{"compound": "earliest intermediate in the cleavage of the Si-Ge bond joining SiH2(GeH3) to GeH3 (a SiGe cluster model) by aqueous HF with H3O⁺", "system": "3 further explicit waters, etchant at 1 mol/L, its parts already together, associative path; at this point: adduct", "method": "B3LYP-D4/C-PCM", "Si-Ge distance (bond to the leaving group) [Å]": 2.394, "Si-F distance (new bond) [Å]": 1.925, "angle between the new bond and the bond to the leaving group [degrees]": 90}